First-principles data

Calculations on a neutral lithium monovacancy (V_Li) in Cs₂Li₂ThSe₄ [C2/m] (calculated in a cell of 27 atoms) with r2SCAN meta-GGA yield a total spin magnetic moment of the cell of 0.998 Bohr magnetons and a largest on-site spin moment of 0.163 Bohr magnetons.